GGA-PBEsol gives BaSr3Cu8O16 (Cmmm) a theoretical density of 4.87 g/cm³.
r²SCAN gives SrZnF4 (Cmc21) a largest squared coupling factor of the longitudinal thickness mode of 2.7 %, a highest longitudinal piezoelectric charge constant of 14.1 pC/N, a maximum longitudinal piezoelectric constant e$_{33}$ of 0.55 C/m², a maximum e$_{31}$,f of 1.07 C/m², a maximum longitudinal piezoelectric voltage coefficient of 99.8 mV m/N and a maximum energy harvesting figure of merit e$_{31}$,f²/ε of 9.3 GPa.
r2SCAN+rVV10 predicts that Zr2N2Se (P63/mmc) has a heat of formation of -1.95 eV atom⁻¹.
PBEsol, for one domain at 0 K gives TbKRb$_{2}$F$_{6}$ (#146) an absolute value of the piezoelectric charge constant d$_{33}$ along the c axis of 50.6 pC/N.
r²SCAN gives LiCdF3 (R3c) a heat of formation of -2.72 eV atom⁻¹.
r²SCAN predicts that Zn$_{3}$PF$_{3}$ (#221) has a cell volume per atom of 13.8 A^3/atom.
r2SCAN+rVV10 predicts that BiIO$_{4}$ (#20) has a pressure coefficient of the mean refractive index of 14.15 10⁻³ per GPa, a highest AO figure of merit for longitudinal acoustic waves of 20.67 10⁻¹⁵ s³/kg and a maximum Brillouin figure of merit n⁷p²/(ρv) of 764.3 10⁻⁹ m² s/kg.
r²SCAN predicts that Na2GeTeO6 (R3) has an ion-clamped dielectric constant (r²SCAN) of 3.03.
G0W0 with the Wannier-Mott model (from r2SCAN) predicts that Ga$_{2}$Mg$_{2}$O$_{5}$ (#12) has a G0W0-BSE energy of the first direct exciton of 4.86 eV.
r²SCAN gives Ti2TlC (P63/mmc) a theoretical density of 8.49 g/cm³, a cohesion energy of 5.45 eV atom⁻¹ and a density of states at the Fermi energy of 0.283 per eV per atom. When Ti2TlC (P63/mmc) is measured, the density is 8.59 g/cm³ (X-ray diffraction).
r²SCAN gives Li3Cu2P2 (P63mc) a heat of formation of -0.52 eV atom⁻¹.
GGA-PBEsol predicts that Sn$_{6}$CaTe$_{2}$ (#164) has a calculated band-gap energy of 0.00 eV.
r2SCAN+rVV10 predicts that UBa$_{2}$Na$_{2}$O$_{2}$S$_{4}$ (#2) has a heat of formation of -2.34 eV atom⁻¹.
r²SCAN gives KHoTi2O6 (Pmn21) an ε$_{∞}$ of 5.67, a lowest optical phonon frequency at Γ of 86 cm-1, a highest zone-centre phonon wavenumber with the longitudinal-optical (LO) correction of 811 cm-1 and a mean infrared-active phonon frequency of 110 cm-1.
r2SCAN+D4 gives Zn$_{2}$P$_{2}$S$_{6}$ (#12) a cell volume per atom of 19.9 A^3/atom.
HSE06+D3 predicts that SiI3 (R-3) has a decomposition energy ΔE$_{d}$ (compound minus competing phases) of -16 meV/atom.